Calculated properties

Task: estimate the HSE06 hybrid DFT result for Hf₅NbC₆ in P-3m1.
Answer: formation energy from the elements -1.01 eV per atom

Q: What does DFT (PBEsol) give for PdRu₇ in Im-3m?
A: The formation energy from the elements is 0.65 eV per atom.

Q: What does HSE06 hybrid DFT give for Li2TlCl3 in Immm?
A: The formation energy from the elements is -1.65 eV per atom.

Q: What does HSE06 hybrid DFT give for SnCaO₂ in Pmmn?
A: The formation energy from the elements is -2.05 eV per atom.

Task: estimate the HSE06 hybrid DFT result for Cd₃BeTe₂Se₂ in Cmm2.
Answer: formation energy from the elements -0.63 eV per atom

Q: What does vdW-DF-C09 give for Au₄K₆BrCl in I4/mmm?
A: The formation energy from the elements is -0.84 eV per atom.

Q: What does r2SCAN meta-GGA give for ScNaTe₂ in R-3m?
A: The formation energy from the elements is -1.42 eV per atom.

Task: estimate the HSE06 hybrid DFT result for ZnPtRuY₂ in Imm2.
Answer: formation energy from the elements -0.83 eV per atom